{"compound": "cubic MgCr3N4", "space_group": "Pm-3m, No. 221", "method": "DFT (r2SCAN)", "average volume per atom [Å³/atom]": 9}